Calculated properties

Within r2SCAN+D3(BJ), C₁₁H₂₀N₂S₃ (P1, triclinic) (remark: doubtful) is found to have a me* of 5.20 mₑ.

PbSe₃TeZn₃ (Imm2, orthorhombic) (lattice parameters set to CdZn₃Se₃Te values) was studied in r2SCAN meta-GGA (remark: doubtful: the gap is so narrow that the bands may be inverted), where its me* equals 0.39 mₑ.

CF₄ phase II (under 3 GPa pressure) was studied in r2SCAN+D4, where its me* equals 0.65 mₑ.

the calcium zirconium tin oxide Ca₂ZrSnO₆ (Pmm2, orthorhombic) (lattice parameters set to Pb₂ZrSnO₆ values) was studied in HISS, where its me* equals 0.43 mₑ.

CdPb₂S₂Se (C2/m, monoclinic) was studied in r2SCAN+SOC (remark: doubtful), where its me* equals 0.22 mₑ.

Ga₃SbSe₄Te₂ (Cm, monoclinic) was studied in r2SCAN meta-GGA (remark: doubtful: the differences between the cells may be largely numerical noise or rounding), where its me* equals 0.57 mₑ.

Within SCAN, C₄H₁₂Cl₂PtS₂ (P2₁/c, monoclinic) (under 0.5 GPa pressure) is found to have a me* of 1.39 mₑ.

Within HSE06 hybrid DFT, InSiO3 (P-31m) is found to have a me* of 0.35 mₑ.

C₁₀H₁₀F₆ClN₂P (C2/m, monoclinic) was studied in r2SCAN+rVV10+SOC (remark: doubtful), where its me* equals 3.28 mₑ.

Within HSE06+D3, HP1-S₂Si (P2₁/c, monoclinic) (+2.4% [010]/[100] shear strain) is found to have a me* of 0.64 mₑ.

MgS₄Se₂Zn₅ (P3m1, trigonal) (under 3 GPa pressure) was studied in HSE06 hybrid DFT, where its me* equals 0.19 mₑ.

HgIInTe (P3m1, trigonal) (-0.8% (0001) biaxial strain) was studied in SCAN, where its me* equals 0.14 mₑ.

ilmenite-type LiNbO3 (R-3) (+1.5% uniaxial strain along [1-100]) was studied in r2SCAN meta-GGA (remark: doubtful), where its me* equals 2.57 mₑ.

Within DFT (PBEsol), ClNaO₂ (C2/c, monoclinic) is found to have a me* of 1.11 mₑ.

CS₂ (Pbcn, orthorhombic) was studied in r2SCAN+D3(BJ) (remark: doubtful), where its me* equals 1.38 mₑ.

Within DFT (PBEsol), Br₃Ca₂Cl₄Cs₄I (Amm2, orthorhombic) is found to have a me* of 0.36 mₑ.

Within WC, LiHfCoGe (F-43m) is found to have a me* of 1.29 mₑ.

C₈H₆N₂O₂S₄ (P1̄, triclinic) was studied in r2SCAN+rVV10, where its me* equals 0.95 mₑ.

cubic perovskite BaO₃Zr (-3% (110) biaxial strain) was studied in DFT (PBEsol), where its me* equals 0.46 mₑ.

Mg₃S₂Te₃Zn₂ (Imm2, orthorhombic) was studied in r2SCAN meta-GGA, where its me* equals 0.23 mₑ.

Within DFT (PBEsol), PbSi4O9 (C2) (remark: doubtful) is found to have a me* of 1.42 mₑ.

HfNaNbO₆Sr (F4̄3m, cubic) (+2% (001) biaxial strain) was studied in r2SCAN meta-GGA, where its me* equals 0.55 mₑ.

Within DFT (PBEsol), Na5BiO5 (C2/m) is found to have a me* of 0.36 mₑ.

Within HSE06 hybrid DFT, KNaPH (P3m1) (+3% uniaxial strain along [11-20]) is found to have a me* of 0.28 mₑ.